DFT results

With HSE06 hybrid DFT, we obtain for a S_O-Ca_Hf pair in monoclinic hafnium oxide (P2₁/c) (charge +1, spin 1/2, on the O site with 3 Hf at a mean 2.08 Å, about C1 symmetry, nucleus: Hf with 6 O at 2.02 to 2.20 Å and 1 S at 2.50 Å, 2.5 Å from the atom with the most spin) (remark: this charge is never the stable one; the isotropic part lacks core polarization) an isotropic component of the ¹⁷⁷Hf hyperfine tensor of -10.4 MHz and a dipolar ¹⁷⁷Hf hyperfine coupling constant T (A∥ = a_iso + 2T) of 0.72 MHz.